Simulation summary

The (331) facet of Cs2TaCl6 (cesium tantalum chloride) in Fm-3m (terminated by 2 Cl over CsCl, from the bulk band edges) was studied in HSE, where its electron affinity χ equals 3.58 eV.

Within r2SCAN+rVV10, the (110) facet of Cd4TeSe2S in I-42m (terminated by Cd over 2 Se, from the bulk band edges) is found to have an electron affinity χ of 4.79 eV.

The (100) facet of GaVO4 (gallium vanadium oxide) in I-4 (terminated by O over O and GaV, from the bulk band edges) was studied in r²SCAN, where its electron affinity χ equals 5.23 eV.

The (010) facet of YWO4 (yttrium tungsten oxide) in Cmmm (terminated by O over YWO2, from the bulk band edges) was studied in r2SCAN+U, where its electron affinity χ equals 4.24 eV.